triclinic Y3In3Se2S4 (P1, triclinic) / GW (G₀W₀@r2SCAN) / calculated smallest direct gap: 1.642 eV
cubic Na3TeF (Pm-3m, cubic), +1.5% equibiaxial strain in (001) / DSH / calculated smallest direct gap: 4.004 eV